Density: theory against experiment

alpha-PdBi2 (C2/m). Calculations give 11.56 g/cm³ with r2SCAN+rVV10, 11.31 g/cm³ with r2SCAN, 11.7 g/cm³ with PBEsol and 11.09 g/cm³ with PBE. Experiment gives 11.5 g/cm³ (froodite, synthetic, measured) and 11.65 g/cm³ (α, X-ray density).

KLiSO4 (P63). Calculations give 2.27 g/cm³ with PBE, 2.35 g/cm³ with HSE06, 2.43 g/cm³ with r2SCAN0 and 2.4 g/cm³ with r2SCAN. Measurements give 2.393 g/cm³ (293 K) and 2.39 g/cm³ (hexagonal).

β-SO3. Calculations give 2.39 g/cm³ with r2SCAN, 2.48 g/cm³ with r2SCAN+rVV10 and 2.5 g/cm³ with optB86b-vdW. In the lab it is 2.42 g/cm³ (asbestos-like form).

spinel MnFe2O4 (Fd-3m). Calculations give 5.08 g/cm³ with PBE, 5.11 g/cm³ with r2SCAN+rVV10, 4.97 g/cm³ with r2SCAN+U+rVV10, 4.97 g/cm³ with HSE06, 5.06 g/cm³ with r2SCAN and 4.93 g/cm³ with r2SCAN+U. Measurements give 5 g/cm³ (spinel, 293 K), 4.87 g/cm³ (spinel, X-ray density) and 4.99 g/cm³ (polycrystal, X-ray density).

LuSF (P63/mmc). Calculations give 6.81 g/cm³ with r2SCAN+rVV10, 6.73 g/cm³ with r2SCAN and 6.57 g/cm³ with PBE. Measurements give 6.73 g/cm³ (hexagonal β, X-ray density).

MnAu2 (I4/mmm). Calculations give 15.54 g/cm³ with PBEsol, 14.84 g/cm³ with r2SCAN and 14.72 g/cm³ with PBE. Measurements give 15.33 g/cm³ (body-centred tetragonal, powder, Debye-Scherrer X-ray diffraction).

MnP-type RhSb. Calculations give 10.23 g/cm³ with PBEsol, 9.82 g/cm³ with PBE, 10.13 g/cm³ with r2SCAN+rVV10 and 10.01 g/cm³ with r2SCAN. Experiment gives 10.27 g/cm³ (MnP type, bracketed value, consistent with X-ray cell).

thenardite (Na2SO4) (Fddd). Calculations give 2.553 g/cm³ with PBE, 2.836 g/cm³ with LDA, 2.7 g/cm³ with r2SCAN, 2.75 g/cm³ with r2SCAN+rVV10, 2.655 g/cm³ with PBEsol and 2.686 g/cm³ with PBE+D3(BJ). Measurements give 2.68 g/cm³ (anhydrous), 2.7 g/cm³ (thenardite) and 2.66 g/cm³ (thenardite).